DFT results

DFT-r2SCAN predicts that Heusler Ru$_2$NbAl has a shear modulus of 135 GPa and a Young's modulus of 343 GPa.

DFT-r2SCAN gives Al1 La1 S6 Si2 in R3 a shear modulus of 12 GPa and a Young's modulus of 32 GPa.

r2SCAN+rVV10 predicts that Cu2 Hf1 I6 in P$\bar{1}$ has a shear modulus of 8 GPa and a Young's modulus of 21 GPa.

DFT-r2SCAN predicts that ZnBe4PoTe4 in R3m has a shear modulus of 36 GPa and a Young's modulus of 89 GPa.

DFT-r2SCAN predicts that Al7 As16 Cd1 Ga7 Pb1 in C2 has a shear modulus of 42 GPa and a Young's modulus of 104 GPa.

DFT-r2SCAN predicts that Cs1 Na2 P11 in P2$_1$ has a shear modulus of 7 GPa and a Young's modulus of 19 GPa.

r2SCAN+U predicts that LaBi8Fe7(BO3)16 in P-1 has a shear modulus of 58 GPa.

r2SCAN+U predicts that Mo1 O7 V2 in P2$_1$3 has a shear modulus of 31 GPa and a Young's modulus of 79 GPa.

DFT-r2SCAN gives V4AlSi2As5 in Cmm2 a shear modulus of 112 GPa and a Young's modulus of 266 GPa.

r2SCAN+rVV10 gives Al1 Ca1 Mg2 N3 in P6$_3$mc a shear modulus of 82 GPa and a Young's modulus of 201 GPa.

DFT-r2SCAN gives C3 Nb2 Zr1 in Immm a shear modulus of 202 GPa and a Young's modulus of 489 GPa.

DFT-r2SCAN gives Ti7Ir6Pt3N3 in Pm-3m a shear modulus of 137 GPa and a Young's modulus of 353 GPa.

DFT-r2SCAN predicts that NaLuO2 in R-3m has a shear modulus of 66 GPa and a Young's modulus of 163 GPa.

r2SCAN+rVV10 gives Cs1 Ge4 Ir4 Y1 in P4/mmm a shear modulus of 50 GPa and a Young's modulus of 123 GPa.

DFT-r2SCAN gives La4Ni3Au in Pmm2 a shear modulus of 15 GPa and a Young's modulus of 42 GPa.

DFT-r2SCAN gives CsPd2Rh2O8 in P42/m a shear modulus of 36 GPa and a Young's modulus of 100 GPa.

DFT-r2SCAN gives Au7 Cu11 Si2 in P4/mmm a shear modulus of 31 GPa and a Young's modulus of 88 GPa.

DFT (LDA) gives Ir2 Pt2 Zn1 in R$\bar{3}$m a shear modulus of 119 GPa and a Young's modulus of 317 GPa.

r2SCAN+rVV10 gives In3 Se1 Te2 in I4/mmm a shear modulus of 16 GPa and a Young's modulus of 44 GPa.

DFT-r2SCAN gives Mo1 N4 Ti3 in Cmmm a shear modulus of 181 GPa and a Young's modulus of 455 GPa.

DFT-r2SCAN gives Gd3 O12 Sb5 in I$\bar{4}$3m a shear modulus of 45 GPa and a Young's modulus of 110 GPa.

DFT-r2SCAN gives As1 Mo3 in P4/nmm a shear modulus of 111 GPa and a Young's modulus of 274 GPa.

r2SCAN+rVV10 predicts that Ge1 Hf2 Pt2 Sn1 in I$\bar{4}$2d has a shear modulus of 72 GPa and a Young's modulus of 189 GPa.

DFT-r2SCAN gives Zr13N15 in P-1 a shear modulus of 151 GPa and a Young's modulus of 371 GPa.